DFT results

InSn2, (001)-oriented slab, approximately 7 Å thick by PBEsol (remark: doubtful) -> density of states within about 0.2 eV of the Fermi level 0.695 states/eV per atom
ZrNb2C3 (space group No. 71), (010) slab, thickness t = 6.8 Å by HSE12s+SOC -> density of states within about 0.2 eV of the Fermi level 0.203 states/eV per atom
Mg2YAu2 (space group No. 139), (100) slab, thickness t = 8.1 Å by r2SCAN+SOC (remark: doubtful) -> density of states within about 0.2 eV of the Fermi level 0.495 states/eV per atom
AuAg8, (110)-oriented slab, approximately 12 Å thick, {100} in cubic notation by vdW-DF2 -> density of states within about 0.2 eV of the Fermi level 0.283 states/eV per atom